Within harmonic transition-state theory on optB88-vdW//rev-vdW-DF2, the reaction cyclo[CH(SiH2)CHCHCHCH]* → cyclo[CH(SiH)CHCHCHCH]* + H* on Si-terminated C49-TiSi2(021) (axes a < c < b) (remark: the same calculation in rev-vdW-DF2 missed its lab check on barriers; the saddle has no imaginary mode on a rigid slab; the surface itself rearranges; the barrier may be too low, as DFT didn't follow the whole path) is found to have a log10 of the forward rate constant in s⁻¹ at 200 °C of 9.3, a log10 of the forward rate constant in s⁻¹ at 300 °C of 9.9, a log10 of the forward rate constant in s⁻¹ at 400 °C of 10.4 and a log10 of the reverse reaction rate per site in s⁻¹ at unit coverages and 300 °C of 4.7.
a free-standing (111) film of 5 cation layers cut from cubic (Fm-3m) HfO2 (at -1.5% biaxial strain, bare, held to its symmetry) was studied in one-shot HSE06 on r2SCAN+rVV10 orbitals and geometries (remark: not checked against measurements; keeps its phase only while its symmetry is held), where its surface formation energy (mean of both faces, relative to the equally strained crystal) equals 0.83 J/m2 and its excess energy over the strain-free bulk monoclinic polymorph (P21/c) equals 474.4 meV per cation.